First-principles data

compound  symmetry  case  method  remark  result  observed
AuCo4Sc  No. 216  -  HISS  -  net magnetization 1.03 μB per atom  -
AgSn2  No. 58  -  r2SCAN-L  -  density of states N(E) averaged over approximately E_F ± 0.2 eV 0.394 states/eV per atom  -
8H-ZnS  P63mc  at 6 GPa  DFT-PBEsol  -  computed bandgap 2.39 eV  ZnS (8H, P63mc) at ambient pressure: band gap = 3.83 eV
Cu2SbSn  No. 160  in the unit cell of Au2SnSb  DFT (LDA)  doubtful: a control may not isolate what it is meant to, or may not be quite as described  density of states N(E) averaged over approximately E_F ± 0.2 eV 0.484 states/eV per atom; average Fermi velocity 6.579 10⁵ m/s  -
Ti2ZrC3  Immm  -  r2SCAN+SOC  -  formation energy -0.98 eV per atom  -
Cd2Pb2SSe3  P3m1  -  rMS-RPBEl  -  mean atomic volume 33.4 Å3/atom  -
Ba2O6TlV  No. 225  -  SevenNet-l3i5 (machine-learned potential)  -  isotropic shear modulus μ (Hill approximation) 50.03 GPa; aggregate Young's modulus Y (VRH) 131.3 GPa; C11 174.8 GPa; C12 87.16 GPa; C44 54.67 GPa; Poisson's ratio ν_H in the Hill approximation 0.312  -
TaNbC2  I41/amd  -  PET-OMat-S (machine-learned potential)  -  formation energy -0.58 eV per atom  -